When orthorhombic Cu3VSeS3 (Pmn2_1) is calculated with Boltzmann equation in r2SCAN+rVV10, the off-diagonal fraction κ_OD/κ_L at 300 K (BTE, r2SCAN) is 3.05 %, the r2SCAN Boltzmann-transport lattice thermal conductivity anisotropy (highest/lowest direction) at 300 K is 1.33, the minimum over directions of the lattice thermal conductivity κ_l at 300 K from r2SCAN Boltzmann transport is 2.91 W/mK, the mean fractional phonon linewidth at T = 300 K from r²SCAN Boltzmann transport calculations is 2.33 %, the average lattice thermal conductivity at 300 K from the Boltzmann transport equation with r2SCAN is 3.27 W/mK and the r²SCAN+rVV10 κ_l,avg at T = 300 K and grain size d = 50 nm is 1.4 W/mK.

When gamma-In2Se3 (P61) is calculated with HSE06 with spin-orbit coupling where it matters, at 300 K, the conduction-band DOS effective mass from HSE06 is 0.16 m₀.